Calculated properties

| Compound | Symmetry | Theory | Lowest optical phonon at the zone centre (negative if imaginary) [cm⁻¹] |
|---|---|---|---|
| Sr2CaAu | Amm2 | PBEsol | 62.23 |
| Ti4MoIr3 | P4/mmm, #123 | PBEsol | 60.16 |